Crystal & Symmetry & Case & Method & Remark & Result \\
\hline
reaction of H$_3$O⁺(aq) with the AlN model cluster Al(OH)$_2$(H$_2$O)-NHAl(OH)$_2$(H$_2$O) that hydrolyzes the Al–N bond & - & 3 further explicit waters, etchant at 1 mol/L, hydrolysis & ωB97M-V/SMD//B3LYP-D4 & this method missed its lab check; includes the metal's uptake of water; the metal may hold too few waters; forms with a further bridge, which can be much lower, were left out & electronic energy of the post-reaction complex with respect to the separated reactants -175.7 kJ mol⁻¹ \\
reaction Cu(hfac)(vtms)* → Cu(CF3C(O)CC(CF3)O)(vtms)* + H* on Cu(111) & - & hfac: hexafluoroacetylacetonate, vtms: vinyltrimethylsilane, SiC5H12 & RPBE//rev-vdW-DF2 & this method puts whole depositions too far uphill & reaction energy for separately adsorbed reactants and products 0.82 eV \\
2H-MoSe2 & P63/mmc & Cd on Mo's site & r2SCAN+rVV10 & - & closest cadmium–selenium distance, charge state +1 2.69 Å; displacement of Cd from the lattice site in charge state +1 0.18 Å \\
InGaZnO$_4$ in the amorphous state & - & O atom (bonded to 1 In, 1 Ga and 1 Zn; 2.56 Å from the defect) at an O vacancy holding one H (charge -1; as H on metal; the missing O was bonded to 2 Ga and 1 Zn; nearest metals Ga at 1.4 Å, Zn at 1.9 Å, Ga at 2.3 Å, Ga at 3.0 Å and Zn at 3.4 Å) & r2SCAN meta-GGA & not checked against measurements; a learned potential made the glass; it may ionize in a larger cell; metals trap two of the electrons, and in HSE06 such forms are almost never as stable as charge +1; without the cell's charged background, about 0.2 eV higher per unit of positive charge; with the core hole its sign may differ & O 1s BE shift (initial state only) vs. mean O BE of the defect-free film -0.41 eV; O 1s BE shift (initial state only, same atom, defective minus pristine) -0.24 eV \\
amorphous phase of In-Ga-Zn-O with 5:1:6 cation stoichiometry & - & O atom (bonded to 2 In and 3 Zn at 1.98 to 2.38 Å), defect-free, quenched sample 6 & r2SCAN with semicore states & such values missed their lab check; a learned potential made the glass & C_Q(¹⁷O) 2.64 MHz \\
otherwise clean c(4×4)α-reconstructed GaAs(001) & - & reaction AsH3(g) + Cl* → AsH2* + HCl(g) (exchange with a surface group; the molecule's H atom bonds to the surface group's Cl atom, and the rest of the molecule stays on the surface) at a surface Ga atom, a neighbouring As bears H, the dimer is the middle one of its block, 1.28 nm² cell & HSE06-D3(BJ)//r2SCAN+rVV10 & not checked against measurements & adsorption energy prior to reaction, negative for binding -0.82 eV; reaction energy ΔE, separated reactants → separated products 0.35 eV; pre-desorption reaction energy, from separated reactants to adsorbed products 0.50 eV \\
gaseous AlMe2(vinyl) & - & name: dimethyl(vinyl)aluminium & binary-encounter-Bethe (BEB) theory on G0W0 levels//ωB97X-D3(BJ) & not checked against measurements & incident electron energy at maximum ionization cross section 67 eV \\
amorphous Si$_2$N$_2$O terminated with 1.7 NH$_2$, 3.4 OH and 3.4 NH groups per nm² & - & etch step (*N)(*O)2Si(NH2) + HCl(g) → (*O)2SiCl(NH2) + *NH (HCl breaking the Si-N back bond), at the Si that starts bonded to O at 1.63, O at 1.64, N at 1.71 and N at 1.72 Å, whose 1.72 Å bond breaks, 1.18 nm² cell & RPBE//r2SCAN+rVV10 & not checked against measurements; a proton is already shared or passed in the adsorbed state; one patch of a glass that a learned potential made; one site of one small amorphous model; the surface is metastable, as it has a lower form & pre-reaction adsorption energy (negative = favorable) -0.32 eV \\
bare (10$\bar{1}$0) surface of GaN & - & ordered monolayer of the carboxylic acid C12H25NO2 (R-COOH → RCOO* + H*, R = 11-aminoundecyl, H* on a surface anion), 3.04 molecules per nm², 1 per cell & optB88-vdW on rev-vdW-DF2 geometries & not checked against measurements & ΔE$_{rxn}$ per molecule (vs uncoated surface + gas, negative if favourable) -4.82 eV \\
the gas-phase dissociative ionization e⁻ + LaPhCl2 → LaPhCl⁺ + Cl + 2 e⁻ & - & - & B2GP-PLYP-D3(BJ)//ωB97X-D3(BJ) & not checked against measurements & minimum energy thermochemically required for the reaction at 0 K 10.62 eV \\
monoclinic zirconia & - & Nb-for-Zr substitution complexed with a Sr-for-Zr substitution, charge -2, spin 1/2, about C1 symmetry, nucleus: Zr with 7 O at 1.99 to 2.31 Å, 3.92 Å from the atom with the most spin & PBEsol on HSE06 geometries & not checked against measurements & quadrupole interaction constant eQV_zz/h for zirconium-91 -35.1 MHz \\
lone Ag atom adsorbed on W(110) with both in-plane lattice constants expanded by 1.5% & - & - & r2SCAN+rVV10 & - & shortest distance to an W atom at the transition state of the lowest-barrier hop 2.69 Å; h$_{TS}$ of the easiest hop (zero at the clean surface's outermost atom) 2.27 Å; Bader charge at the saddle point of the lowest-barrier hop -0.17 e; magnitude of the adatom's Hirshfeld spin moment at the transition state of the lowest-barrier hop 0.00 μB \\
bare bixbyite-type In$_2$O$_3$(111) & - & reaction InCl3(THF)2* + 3 H* (on O) → In vacancy holding 3 H + InCl3(THF)2(g) at a top In atom (originally bonded to 5 O), 1.78 nm² cell & RPBE//r2SCAN+rVV10 & not checked against measurements; a state may be metastable & ΔE$_{des}$ of the etch product -0.01 eV \\
beta-gallium oxide & C2/m & Fe-for-Ga substitution complexed with a Ge-for-Ga substitution, in its lowest form at each charge & DD-r2SCAN & the pair may not be bound; not checked against measurements & charge-state +2 relaxation volume, Fermi level pinned to the valence band edge -1.3 Å³; relaxation volume (charge state +2, electron reservoir at the CBM) 13.1 Å³ \\
amorphous In-Zn oxide (In:Zn = 2:1) & - & O atom (bonded to 1 In and 3 Zn; 3.86 Å from the defect) at interstitial H (charge -1; as a hydroxyl; nearest metals In at 2.4 Å, In at 2.5 Å, Zn at 2.6 Å, In at 2.7 Å and In at 2.8 Å) & r2SCAN meta-GGA & such values missed their lab check; a learned potential made the glass; it may ionize in a larger cell; metals trap two of the electrons, and in HSE06 such forms are almost never as stable as charge +1; includes a lasting rearrangement of the glass & C_Q(¹⁷O) 2.43 MHz; η (EFG) 0.40 \\
zircon-type hafnium silicate & - & F-for-O substitution complexed with a Ti-for-Hf substitution, charge -1, spin 1, about Cs symmetry, nucleus: Ti with 7 O at 2.11 to 2.36 Å, part of the defect and with the most spin & DD-PBE0 on HSE06 geometries & transition-metal guests' couplings missed their lab check; the orbital term is left out, and may be large & ⁴⁷Ti anisotropic hyperfine coupling b (A∥ = a + 2b) -4.99 MHz \\
pristine (111) facet of Ni & - & ordered monolayer of the amine C10H6F17N (R-NH2 → RNH2*, R = 1H,1H,2H,2H-perfluorodecyl), 2.75 molecules per nm², 1 per cell & r2SCAN+rVV10 on rev-vdW-DF2 geometries & not checked against measurements & ΔE$_{rxn}$ per molecule (vs uncoated surface + gas, negative if favourable) -1.94 eV; work function of the unfunctionalized surface 5.01 eV \\
cristobalite-like germanium diselenide & I$\bar{4}$2d & Ce-for-Ge substitution & r2SCAN+rVV10 & this charge state isn't settled & closest cerium–selenium distance, charge state +2 2.72 Å; displacement of Ce from the lattice site in charge state +2 2.02 Å; closest cerium–selenium distance, charge state 0 2.73 Å; displacement of Ce from the lattice site in charge state 0 1.03 Å; closest cerium–selenium distance, charge state -1 2.78 Å; displacement of Ce from the lattice site in charge state -1 1.15 Å \\
wz-ZnO with a cation-site Mn concentration of 16.7% & - & stress-free, one quasi-random Zn40Mn8O48 cell, single domain & HSE06 hybrid DFT & not checked against measurements & elastic stiffness constant C$_{11}$ 202 GPa; elastic stiffness constant C$_{12}$ 119 GPa; elastic stiffness constant C$_{13}$ 105 GPa; elastic stiffness constant C$_{33}$ 205 GPa; elastic stiffness constant C$_{44}$ 40 GPa \\
β-Ga$_2$O$_3$ (space group C2/m) doped with 1.6×10²¹ cm⁻³ Pb (4.17% substitution on the Ga sublattice) & - & periodic array of neutral dopants, site beside 6 O, at the undoped r2SCAN lattice, site symmetry m, no spin-orbit coupling & HSE06 on r2SCAN geometries & not checked against measurements; another form is close in energy, and other methods may prefer it & computed mean height above the valence band edge of the minority-spin impurity band in the forbidden gap 4.04 eV; computed minimum energy E$_{min}$ of the impurity-derived minority-spin gap states (vs. VBM) 3.49 eV; computed in-gap IB maximum, E$_{max}$ − E$_v$ (minority spin) 4.17 eV; band filling of the minority-spin impurity states in the gap 0.0 %; Pb character of the minority-spin in-gap impurity band 39 %; contribution from the neighbours of Pb to the impurity band in the band gap (minority spin) 45 % \\
amorphous phase of In-Ga-Zn-O with 1:3:6 cation stoichiometry & - & O atom (of a hydroxyl; neighbours Zn at 1.96 Å (which has 4 O), Zn at 2.01 Å (4 O); H at 0.969 Å; 0.97 Å from the defect) at interstitial H (charge -1; as a hydroxyl; nearest metals Ga at 2.3 Å, Zn at 2.3 Å, Zn at 2.6 Å, Zn at 2.7 Å and Zn at 2.8 Å) & r2SCAN meta-GGA & not checked against measurements; a learned potential made the glass; metals trap two of the electrons, and in HSE06 such forms are almost never as stable as charge +1; without the cell's charged background, about 0.2 eV higher per unit of positive charge; with the core hole its sign may differ & O 1s BE shift (initial state only) vs. mean O BE of the defect-free film -0.24 eV; O 1s BE shift (initial state only, same atom, defective minus pristine) -0.43 eV \\
fluorinated α-phase Al$_2$O$_3$(1$\bar{1}$02), 8.2 terminal and 8.2 bridging fluorine atoms per square nanometre & - & recoil ejection of AlF3 from the surface, kick along the outward normal to the group AlF3 as a whole with ligands that it shared with its neighbours, which has 3 Al-O and 4 F-Al bonds to the surface and whose Al lies 1.57 Å below the highest atom, 1.22 nm² cell at 0 K, one trajectory after a recoil of 9.952 eV & r2SCAN molecular dynamics & may be off, as the trajectory didn't conserve energy well & attractive force drawing AlF$_3$ back to the surface after 12.6 fs 6.26 eV/Å; attractive force drawing AlF$_3$ back to the surface after 24.73 fs 5.36 eV/Å; attractive force drawing AlF$_3$ back to the surface after 42.53 fs 2.42 eV/Å; attractive force drawing AlF$_3$ back to the surface after 62.77 fs 1.87 eV/Å; attractive force drawing AlF$_3$ back to the surface after 89.35 fs 1.05 eV/Å; attractive force drawing AlF$_3$ back to the surface after 121.43 fs 0.43 eV/Å \\
Ni(CH$_2$CHCH$_2$)$_2$* → Ni(CH$_2$CHCH$_2$)(CH$_2$CHCH)* + H* on Si-precovered Ni/Si-terminated NiSi(111) (2.6 Si/nm²) & - & 1.16 nm² cell & r2SCAN+rVV10//rev-vdW-DF2 & the same calculation in rev-vdW-DF2 missed its lab check on clean surfaces' barriers; the barrier may be too low, as DFT didn't follow the whole path; it binds differently on the clean surface & TS energy shift, covered minus clean surface, gas-referenced 1.73 eV \\
silicon-rich hydrogenated amorphous silicon nitride (SiN:H) with 13% H (modelled as Si52N56H16) & - & one NH3 molecule, at one cell's bottleneck, centred 1.57 Å from the nearest atom of the undisturbed glass, closest contact H to H 1.31 Å & rev-vdW-DF2 on r2SCAN+rVV10 geometries & not checked against measurements; the glass is a bond-switching model; bonds of the glass change; for the intact gas, which may also react with the glass; the gas only turns or shifts at the saddle; a lower path may be missing & percolation barrier for permeation through the glass, measured from the free gas 3.37 eV; E$_a$ for diffusion (highest transition state on the easiest route through the glass vs. the most stable site) 4.24 eV \\